At the PBEsol level, Mg2CdHgTe4 (I-4) shows a lattice constant a of 6.496 Å and a lattice constant c of 12.84 Å.
At the PBEsol level, Mn substituting for Ti in TiCo2NiSi5 (P3m1) (1 in 4) shows a lattice constant a of 3.778 Å, a lattice constant c of 9.444 Å, a mean distance from the doped site to its 10 nearest neighbours of 2.533 Å and a change in volume per atom of -1.126 %.
At the r2SCAN level, aluminum substituting for iron (site 2 of 3) in Fe5Pt4Ni7 (Pmmm) (10% Al doping) shows a lattice constant a of 3.661 Å, a lattice constant b of 3.656 Å, a lattice constant c of 14.80 Å, a mean distance from the doped site to its 12 nearest neighbours of 2.624 Å and a change in volume per atom of 0.124 %.
According to PBEsol, an ultrathin sheet of Mo3S5Te has a lattice constant a of 3.200 Å, a lattice constant b of 16.52 Å and a height between the outermost atoms of 3.538 Å.
At the r2SCAN level, copper substituting for magnesium in chalcopyrite MgSnSb2 (site fraction 1/10) shows a lattice constant a of 6.520 Å, a lattice constant c of 12.87 Å, a mean distance from the doped site to its 4 nearest neighbours of 2.564 Å and a change in volume per atom of -1.623 %.
At the PBEsol level, Tl3FeCl5 (Fmmm) shows a lattice constant a of 11.56 Å, a lattice constant b of 11.56 Å and a lattice constant c of 14.50 Å.
At the r2SCAN level, Ag4CuIn (P4/mmm) shows a lattice constant a of 3.010 Å, a lattice constant c of 11.40 Å, a density of 9.801 g/cm³, a mean distance to the nearest neighbour of 2.797 Å and a shortest distance between two atoms of 2.660 Å.
According to r2SCAN, I substituting for Te (next to 5 Ba and 1 Ca) in Ba3CaTe4 (Cmmm) (1 in 16) has a lattice constant a of 9.758 Å, a lattice constant b of 13.82 Å, a lattice constant c of 4.871 Å, a mean distance from the doped site to its 6 nearest neighbours of 3.575 Å and a change in volume per atom of -0.261 %.